Simulation summary

r2SCAN+rVV10 gives monoclinic Ag4GeTe3 (#9) a mean Ag Bader volume of 21.1 Å3, a mean Ge Bader volume of 20.5 Å3 and a mean Te Bader volume of 33.5 Å3.

r2SCAN gives tetragonal Sr2Rh3IrGe4 (#115) a mean Sr Bader volume of 17.8 Å3, a mean Rh Bader volume of 19.6 Å3, a mean Ir Bader volume of 22.3 Å3 and a mean Ge Bader volume of 18.5 Å3.

r2SCAN predicts that rhombohedral LaAl3Ge3 (#148) has a mean La Bader volume of 23.2 Å3, a mean Al Bader volume of 9.6 Å3 and a mean Ge Bader volume of 37.5 Å3.

r2SCAN gives rhombohedral Ce2Co15Ga2 (#166) a mean Ce Bader volume of 18.1 Å3, a mean Co Bader volume of 12.4 Å3 and a mean Ga Bader volume of 12.8 Å3.

r2SCAN predicts that monoclinic Cu2ZrSe2S (#12) has a mean Cu Bader volume of 13.7 Å3, a mean Zr Bader volume of 13.3 Å3, a mean Se Bader volume of 27.8 Å3 and a mean S Bader volume of 26.8 Å3.

r2SCAN gives monoclinic SrYGaS4 (#11) a mean Sr Bader volume of 19.3 Å3, a mean Y Bader volume of 15.0 Å3, a mean Ga Bader volume of 11.3 Å3 and a mean S Bader volume of 30.1 Å3.

r2SCAN gives orthorhombic ordered Rb0.5K0.5PbF3 (#38) a mean Rb Bader volume of 27.5 Å3, a mean K Bader volume of 21.1 Å3, a mean Pb Bader volume of 23.8 Å3 and a mean F Bader volume of 17.4 Å3.

r2SCAN predicts that tetragonal V5Ge2Si (#140) has a mean V Bader volume of 11.0 Å3, a mean Ge Bader volume of 18.2 Å3 and a mean Si Bader volume of 15.9 Å3.